Computed values

[HISS] N on O's site with added H near the interface of amorphous SiO2 on amorphous InGaZnO4 (model 2), 1.5 Å into the amorphous InGaZnO4 from interface 1 (remark: one site in one model; a metastable level in HSE06; the passivant doesn't stay bonded at the defect; the same calculation in HSE06 missed its lab check): transition level above valence band of amorphous InGaZnO4 (+1/0) = 1.03 eV